DFT results

| Crystal | Space group | System | Method | E_surf of the energetically most favourable (111) termination [J/m2] | (111) work function for the energetically most favorable termination [eV] |
|---|---|---|---|---|---|
| Zr3Mg | Pm-3m | face: (1 1 1) | r²SCAN | 0.99 | 4.07 |